Calculated properties

Crystal	System	Method	Remark	Segregation energy from a substitutional site in bulk TaN (negative if bound) (most stable site) [eV]
C substituting for N at the (11-21) twin boundary in WC-type TaN	one solute atom per 0.66 nm²	r²SCAN	not checked against measurements	-0.08